Calculated properties

formula; space group; system; method; remark; calculated band gap [eV]
CrNaCs2F6; Fm-3m, no. 225; -; evGW0@r2SCAN; -; 7.94
LuHO2; P2_1/m, no. 11; on the lattice of DyHO2; PBEsol; -; 3.58
NbMo3Se7Te; P3m1; -; r²SCAN; -; 0.00
U2Ir2Sn; P4/mbm; -; PBEsol+SOC; doubtful; 0.00